DFT results

Compound; Symmetry; Theory; Remark; Energy of mixing ΔE_mix (reference states: SnTe and SnS, both in space group Fm-3m) [meV/atom]
Sn4Te3S; Pm-3m, No. 221; r2SCAN; doubtful: the cell and its end members may not have kept one structure; 59.77
Sn2TeS; P4/mmm, No. 123; PBE; doubtful: it includes the strain energy of another functional's geometry; 81.54